Computed values

At the PET-OMat-S (machine-learned potential) level, VReSi₄ in C2/m, No. 12 shows a bulk modulus B_0 of 208 GPa. According to GGA-PBEsol, zinc-blende CdTe in F-43m has a bulk modulus B_0 of 41 GPa. Measurements on CdTe (F-43m) find a bulk modulus of 42.9 GPa. At the PET-OMAD-S (machine-learned potential) level, ordered In₀.₈Ga₀.₂Sb in Imm2, No. 44 shows a bulk modulus B_0 of 41 GPa. At the MACE-MPA-0 (machine-learned potential) level, Ga2InAlO6 in Cm shows a bulk modulus B_0 of 141 GPa.